| Formula | Space group | Case | Theory | Heat of formation [eV per atom] | experiment |
|---|---|---|---|---|---|
| ordered SrTi0.5Hf0.5O3 | I4/m, no. 87 | - | DFT-PBEsol | -3.38 | - |
| rutile GeO2 | - | relaxed from the rutile structure | DFT-PBEsol | -1.64 | formation enthalpy -580.2 kJ/mol (crII, 298.15 K) |
| NbTaSi | Ima2, no. 46 | - | DFT (r2SCAN) | -0.62 | - |
| LiIrIn2 | Fm-3m, no. 225 | - | PET-OMat-S (machine-learned potential) | -0.33 | - |